Computed values

At the r²SCAN level, MgPt$_{5}$P in No. 123 shows a lattice constant a of 3.909 Å and a lattice constant c of 6.962 Å.